Simulation summary

Compound, Space group, System, Functional, Remark, Result
cubic Pt, Fm-3m, "interstitial P (P_i) diffusion, PH3 and H2 partial pressures of 1 bar each, dilute-solution approximation, compound formation neglected", PBEsol + harmonic transition-state theory on rescaled r²SCAN geometries and vibrations, "not checked against measurements; run without spin, though r2SCAN would give the crystal moments; the small cell strains the saddle, raising its energy", base-10 logarithm of the permeability in atoms per meter per second at 100 °C -2.4; base-10 logarithm of the permeability in atoms per meter per second at 400 °C 8.9; base-10 logarithm of the permeability in atoms per meter per second at 800 °C 14.3
TiAlN2, I41/amd, "Br migration by the interstitial mechanism, at rest Br takes a site of N and pushes that atom out, in the fastest direction, within the (001) plane, under 1 bar each of HBr and H2, as if the solution stayed dilute and no compound formed", RPBE + harmonic transition-state theory on rescaled r²SCAN geometries and vibrations, "not checked against measurements; the small cell strains the interstitial, raising its energy; the small cell strains the saddle, raising its energy; one saddle of the network is mostly a move of host atoms, with an assumed prefactor; a lower path may have been missed", base-10 logarithm of the permeability in atoms per meter per second at 100 °C -168.9; base-10 logarithm of the permeability in atoms per meter per second at 400 °C -86.5; base-10 logarithm of the permeability in atoms per meter per second at 800 °C -48.2
tetragonal IrO2, P42/mnm, "interstitial P (P_i) diffusion, along the [001] axis of most rapid transport, exposed to PH3 and H2 at 1 bar each, treated as a dilute solid solution with no compound precipitation", RPBE + harmonic transition-state theory on rescaled r²SCAN geometries and vibrations, "not checked against measurements; one saddle of the network is mostly a move of host atoms, with an assumed prefactor; reaching this path from the most stable site may cost more", base-10 logarithm of the permeability in atoms per meter per second at 100 °C -33.1; base-10 logarithm of the permeability in atoms per meter per second at 400 °C -8.2; base-10 logarithm of the permeability in atoms per meter per second at 800 °C 3.4
orthorhombic NiSi, Pnma, "interstitial I (I_i) diffusion, kick-out configuration with I in place of Si at the energy minimum, transport along the fastest axis [010], 1 bar I2 atmosphere, hypothetical dilute solution with no compound forming", r²SCAN+rVV10 + harmonic transition-state theory on rescaled r²SCAN geometries and vibrations, "not checked against measurements; the lowest interstitial has a host atom off its site, which may take a high barrier to reach; the small cell strains the interstitial, raising its energy; the small cell strains the saddle, raising its energy; one saddle of the network is mostly a move of host atoms, with an assumed prefactor", base-10 logarithm of the permeability in atoms per meter per second at 100 °C -104.1; base-10 logarithm of the permeability in atoms per meter per second at 400 °C -50.0; base-10 logarithm of the permeability in atoms per meter per second at 800 °C -24.9
cubic TiC, Fm-3m, "interstitial P (P_i) diffusion, P_C at rest (C ejected), p(P2) = 1 bar, infinite dilution, compound formation suppressed", r²SCAN+rVV10 + harmonic transition-state theory on rescaled r²SCAN geometries and vibrations, "not checked against measurements; the lowest interstitial has a host atom off its site, which may take a high barrier to reach; in the undisturbed crystal it would dissolve less, bind to vacancies more strongly and perhaps move faster; a lower path may have been missed; reaching this path from the most stable site may cost more", base-10 logarithm of the permeability in atoms per meter per second at 100 °C -71.5; base-10 logarithm of the permeability in atoms per meter per second at 400 °C -31.7; base-10 logarithm of the permeability in atoms per meter per second at 800 °C -13.2
tetragonal Ta, P42/mnm, "interstitial S (S_i) diffusion, along the fastest direction [001], p(S2) = 1 bar, assuming a dilute solution and no compound formation", RPBE + harmonic transition-state theory on rescaled r²SCAN geometries and vibrations, not checked against measurements, base-10 logarithm of the permeability in atoms per meter per second at 800 °C 15.7
tetragonal Ru2Al3, I4/mmm, "interstitial B (B_i) diffusion, direction of maximum diffusivity, lying in (001), in 1 bar B2H6 + 1 bar H2, extrapolated from the dilute limit ignoring compound formation", r²SCAN + harmonic transition-state theory, "not checked against measurements; beyond the dilute limit, so only a formal value", base-10 logarithm of the permeability in atoms per meter per second at 800 °C 14.5
cubic Mo3Si, Pm-3n, "interstitial He (He_i) diffusion, at 1 bar He, assuming a dilute solution and no compound formation", PBEsol + harmonic transition-state theory on rescaled r²SCAN geometries and vibrations, not checked against measurements, base-10 logarithm of the permeability in atoms per meter per second at 100 °C -60.9; base-10 logarithm of the permeability in atoms per meter per second at 400 °C -26.6; base-10 logarithm of the permeability in atoms per meter per second at 800 °C -10.7
cubic Cu, Fm-3m, "interstitial Br (Br_i) diffusion, Br displaces a lattice Cu atom and takes its site en route, Br2 pressure of 1 bar, dilute-solution approximation, compound formation neglected", r²SCAN + harmonic transition-state theory, "not checked against measurements; the small cell strains the interstitial, raising its energy; the small cell strains the saddle, raising its energy; one saddle of the network is mostly a move of host atoms, with an assumed prefactor; one hop wasn't confirmed by a DFT saddle, so a barrier may be higher", base-10 logarithm of the permeability in atoms per meter per second at 100 °C -61.1; base-10 logarithm of the permeability in atoms per meter per second at 400 °C -25.8; base-10 logarithm of the permeability in atoms per meter per second at 800 °C -9.3
Ag, Fm-3m, "Cl migration by the interstitial mechanism, under 1 bar of Cl2, as if the solution stayed dilute and no compound formed", RPBE + harmonic transition-state theory on rescaled r²SCAN geometries and vibrations, not checked against measurements, base-10 logarithm of the permeability in atoms per meter per second at 100 °C -13.8; base-10 logarithm of the permeability in atoms per meter per second at 400 °C 0.4; base-10 logarithm of the permeability in atoms per meter per second at 800 °C 7.0
tetragonal TiTaN2, I41/amd, "interstitial O (O_i) diffusion, migration through the N site with O kicking out its occupant, in the [001] direction of maximum diffusivity, H2O/H2 atmosphere at 1 bar per gas, extrapolated from infinite dilution without compound formation", RPBE + harmonic transition-state theory on rescaled r²SCAN geometries and vibrations, "not checked against measurements; the real crystal is probably full of vacancies, unlike this ideal one; one saddle of the network is mostly a move of host atoms, with an assumed prefactor", base-10 logarithm of the permeability in atoms per meter per second at 100 °C -44.8; base-10 logarithm of the permeability in atoms per meter per second at 400 °C -15.9; base-10 logarithm of the permeability in atoms per meter per second at 800 °C -2.4
MoSi2, I4/mmm, "O migration by the interstitial mechanism, in the fastest direction, within the (001) plane, under 1 bar of O2, as if the solution stayed dilute and no compound formed", r²SCAN+rVV10 + harmonic transition-state theory on rescaled r²SCAN geometries and vibrations, not checked against measurements, base-10 logarithm of the permeability in atoms per meter per second at 100 °C -8.8; base-10 logarithm of the permeability in atoms per meter per second at 400 °C 3.3; base-10 logarithm of the permeability in atoms per meter per second at 800 °C 9.0